Calculated properties

DFT-r2SCAN predicts that NaSi19C18H15 (space group P1) has a mass per unit volume of 2.14 g/cm^3, an energy above the lowest-energy combination of other phases of 52 meV per atom and a cohesive energy Ec of 5.15 eV per atom.